First-principles data

With r2SCAN, we obtain for Ga2 S2 Se1 (space group Cc) a normalized first moment of the occupied S 3p projected density of states about the VBM of -3.63 eV. Calculations on Ru2 Sc3 Zn1 (space group P4/mmm) with r2SCAN yield a magnitude of the Zn quadrupole coupling constant of 5.52 MHz and a highest zero-field quadrupole resonance frequency of the Zn nuclei of 1.66 MHz. With r2SCAN+rVV10, we obtain for Ag2 Ca1 Se4 Sn1 (space group I222) an average Bader volume per Ag atom of 22.7 Å^3, an average Bader volume per Ca atom of 15.6 Å^3, an average Bader volume per Sn atom of 19.2 Å^3 and an average Bader volume per Se atom of 31.9 Å^3. With r2SCAN, we obtain for ordered TiRhCuIn0.5Al0.5 (space group P-4m2) a plasma frequency ω_p of 3.43 eV, a Fermi velocity v_F (rms) of 2.98 ×10⁵ m/s, a ρλ of 12.8 ×10⁻¹⁶ Ω m², a minimum plasma energy ħω_p of 3.36 eV, a maximum Drude plasma frequency of 3.55 eV and a best-axis ρλ of 12.8 ×10⁻¹⁶ Ω m². With r2SCAN+rVV10, we obtain for Co1 K5 O2 Te1 (space group P4/mmm) a formation enthalpy of -1.26 eV atom⁻¹. With r2SCAN, we obtain for TiCuAl (space group Cmcm) an interband part of Im ε(ω) at a photon energy of 0.5 eV of 42, an interband part of Im ε(ω) at a photon energy of 0.75 eV of 37, an interband part of Im ε(ω) at a photon energy of 1 eV of 27, an interband part of Im ε(ω) at a photon energy of 1.25 eV of 26, an interband part of Im ε(ω) at a photon energy of 1.5 eV of 24 and an interband part of Im ε(ω) at a photon energy of 2 eV of 19. Calculations on Ga1 Ir1 Ni1 Zn1 (space group F-43m) with r2SCAN yield an interband part of Im ε(ω) at a photon energy of 3 eV of 11 and an interband part of Im ε(ω) at a photon energy of 5 eV of 5.9. With r2SCAN, we obtain for In4 La5 Ni2 (space group Pbam) a La 5d PDOS per atom integrated over occupied states of 2.2, an occupied La 5d band center relative to the Fermi level of -1.89 eV, a La 4f PDOS per atom integrated over occupied states of 0.2, an occupied La 4f band center relative to the Fermi level of -1.22 eV, a Ni 3d PDOS per atom integrated over occupied states of 8.9 and an occupied Ni 3d band center relative to the Fermi level of -1.87 eV.